Ni3Sb [P6_3/mmc, No. 194] | r²SCAN+rVV10 | E_form -0.10 eV per atom; vs expt.: Ni3Sb (δ, Pmmn): formation enthalpy = -75.3 kJ/mol, or -0.195 eV/atom
Sc4BiTeSeS [P2/m, No. 10] | PET-OMAD-S (machine-learned potential) | E_form -1.40 eV per atom
PdNi6Sn4 [P3m1, No. 156] | r²SCAN | E_form -0.12 eV per atom
Y3VO6 [R3, No. 146] | r²SCAN+D3(BJ)-ATM | E_form -3.50 eV per atom
CaAs [P-62m, No. 189] | r²SCAN | E_form -1.29 eV per atom
Ta2TiGe3C6 [P3m1, No. 156] | HSE | E_form 0.22 eV per atom
Al2BN2Sb [P3m1, No. 156] | PET-OMAD-S (machine-learned potential) (remark: doubtful: it includes the strain energy of another functional's geometry) | E_form -0.50 eV per atom
Sr4HgPb2 [R-3m] | AM05 (remark: doubtful: it includes the strain energy of another functional's geometry) | E_form -0.56 eV per atom
HfTiSSe3 [Pm, No. 6] | MACE-MPA-0 (machine-learned potential) (remark: doubtful: it includes the strain energy of another functional's geometry) | E_form -1.27 eV per atom
AgCdGaTe3 [Cm, No. 8], ordering with Cm symmetry, 57% of pairs unlike | r²SCAN | E_form -0.39 eV per atom
YRh6Ge4 [P-6m2, No. 187] | r²SCAN | E_form -0.79 eV per atom
ordered Bi2Se1.5Te1.5 [R-3m, No. 166] | DFT-LDA (remark: doubtful: it includes the strain energy of another functional's geometry) | E_form -0.31 eV per atom
Zr3Ga3Al2 [Pmmm, No. 47] | r²SCAN | E_form -0.55 eV per atom
MnIn [P4/mmm, No. 123] | RPA@PBEsol (remark: doubtful: it includes the strain energy of another functional's geometry) | E_form 0.07 eV per atom
LiHfRhGe [F-43m, No. 216] | GGA-PBEsol | E_form -0.76 eV per atom
NaIF [I4/mmm, No. 139] | SevenNet-0 (machine-learned potential) | E_form -1.71 eV per atom
Ag8Pd [P-3m1, No. 164] | SG4 | E_form -0.01 eV per atom
Cu2NiAl2B2 [Cmmm, No. 65] | r²SCAN (remark: doubtful: it includes the strain energy of another functional's geometry) | E_form -0.04 eV per atom
BaPdO3 [P63/mmc] | MACE-MPA-0 (machine-learned potential) | E_form -1.54 eV per atom
RbCuGeF6 [P312, No. 149] | HSE | E_form -2.42 eV per atom
Fe2In [P-3m1, No. 164] | r²SCAN | E_form 0.15 eV per atom
U3Os2NiAl3 [P-62m, No. 189] | r²SCAN (remark: doubtful) | E_form -0.43 eV per atom
Y2Pt10In3Ga [Amm2, No. 38] | optB88-vdW (remark: doubtful: it includes the strain energy of another functional's geometry) | E_form -0.69 eV per atom
NbRuCoAl9 [R3, No. 146] | r²SCAN (remark: doubtful: it includes the strain energy of another functional's geometry) | E_form -0.29 eV per atom